{"formula": "Ag₂CdO₄", "sg": "I4₁/a", "xc": "PBEsol", "single-crystal elastic constant C33 [GPa]": 203.9, "single-crystal elastic constant C44 [GPa]": 43.67, "Voigt-Reuss-Hill Poisson ratio ν_VRH": 0.338, "vL (polycrystal) [km/s]": 4.831, "S-wave velocity of the polycrystalline material [km/s]": 2.390, "θD from elastic constants [K]": 346.6}
{"formula": "ordered In₀.₇₅Ga₀.₂₅Se₀.₅S₀.₅", "sg": "R3m", "case": "-1.5% [112̄0] uniaxial strain", "xc": "PET-OMat-S+D3(BJ) (machine-learned potential)", "atomic volume [Å³ per atom]": 26.2}
{"formula": "CaMg₅Bi₄", "sg": "P3̄m1", "xc": "r2SCAN", "remark": "without LO-TO splitting", "top zone-centre optical mode [1/cm]": 240}
{"formula": "NaLiBe2Sb2", "sg": "P-3m1", "xc": "optB86b-vdW", "atomic volume [Å³ per atom]": 19.9}
{"formula": "Zr₂NbAuN", "sg": "P4/mmm", "xc": "r2SCAN", "formation energy from the elements [eV per atom]": -0.96}
{"formula": "β-Ga2Se3", "sg": "Cc", "xc": "HSE06", "calculated band gap [eV]": 2.13, "lab value": "band gap 1.98 eV (β, 300 K, electrical)"}
{"formula": "FrKF2", "sg": "R-3m", "case": "-1.2% biaxial strain in the (0001) plane", "xc": "PBEsol", "atomic volume [Å³ per atom]": 23.0}
{"formula": "BaAgSeF", "sg": "P4/nmm", "xc": "PET-OMAD-S+D3(BJ) (machine-learned potential)", "remark": "without LO-TO splitting", "top zone-centre optical mode [1/cm]": 268}